First-principles data

orthorhombic YNiGe<sub>2</sub> (Cmcm, No. 63), (131) slab by PET-MAD, on structures that it relaxed and DFT didn't (remark: on (131), with the saddle 0.26 eV below the gas) => activation energy for dissociative chemisorption of H<sub>2</sub>(g) (ML potential energies and geometries) 0.00 eV